First-principles data

r²SCAN shifted to the HSE06 gap run on KCaSiO3(OH) (space group P21) finished: onset of direct absorption at 1 per μm = 7.04 eV, calculated onset above band gap = 0.91 eV, onset of direct absorption at 10 per μm = 7.60 eV, direct absorption at 589 nm = 0.00 per μm, efficiency of an ideal solar cell 0.5 μm thick by direct absorption = 0.0 %
r2SCAN meta-GGA run on Zr2CuIn (space group #123) finished: absorption of a small sphere in water (400 to 700 nm) = 18 μm²/μm³, absorption of a small sphere in water (700 to 1350 nm) = 5.3 μm²/μm³
r2SCAN meta-GGA run on MgIr4B4 (space group #137) finished: permittivity at 633 nm (ε1) = 9.8, permittivity at 633 nm (ε2) = 19
r2SCAN meta-GGA run on Co2Pt9Cu (space group P4/mmm) finished: log moment slope with log volume = 0.40, hydrostatic bulk modulus = 243 GPa